HISS predicts that a-Ga-Zn-O (Ga:Zn = 5:1) containing an H_i defect (remark: a learned potential made the glass; the activation energy is too high, to judge by measurements) has a std. dev. over samples of the long-range hopping barrier from the deepest site, charge +1 of 0.31 eV.
r2SCAN gives an O vacancy in amorphous In-Ga-Zn oxide (In:Ga:Zn = 1:3:6) (remark: a learned potential made the glass; not checked against measurements) a std. dev. over samples of the long-range hopping barrier from the deepest site, charge +2 of 0.30 eV.